Calculated properties

Task: estimate the r2SCAN result for the recoil ejection of SiCl3 from the surface of Cl/Si(100) at a coverage of 13.5 nm⁻² (substrate initially bare with p(2×2) buckled dimers) (outward momentum normal to the surface imparted to the entire SiCl3 moiety, attached via 1 Si–Si bond with its Si lying 1.88 Å beneath the topmost atom, 1.18 nm² simulation cell, 0 K).
Answer: length of its Si-Si bond to the surface (before the kick) 2.38 Å, average intra-group Si-Cl bond length before the kick 2.03 Å and total QTAIM charge of the group prior to recoil 0.01 e